Simulation summary

1. Co4GeSi3 [R3]: r2SCAN net spin moment 0.00 μB per atom